{"compound": "Sr₂IrAuC", "space_group": "P4/mmm, tetragonal", "method": "HSE06 hybrid DFT", "calculated band gap [eV]": 0.00}